Simulation summary

We ran r2SCAN+rVV10 on a surface O atom (bonded to 3 Mo, and to Mg of the adsorbate; 0.1 Å above the adsorbate-free surface's top heavy atom; one of 2 alike) beside intact adsorbed MgCp2 on half-monolayer (2×1) phase of O in triply coordinated sites on Mo(110) (adsorbate coverage of 0.89 per nm²) (remark: partly dissociated, with a bond stretched by over 18%) and found that its length of the shortest oxygen–molybdenum bond is 2.07 angstrom, its max. O-Mo bond distance is 2.14 angstrom and its oxygen–magnesium bond distance to the adsorbate is 2.08 angstrom.